First-principles data

NiCoLaP2 [I-4m2], under biaxial strain of +2% in the (001) plane, other dimensions fixed; DFT (r2SCAN); minimum optical phonon frequency ω_min at the Γ point (imaginary modes negative) 104.2 cm^-1